DFT results

r²SCAN+rVV10 with HSE06 band edges predicts that the tetragonal Ba2OTe(001)/SiO2(001) (P41212) heterojunction has a valence offset (film less substrate) of 3.61 eV and a conduction offset (film less substrate) of -1.53 eV.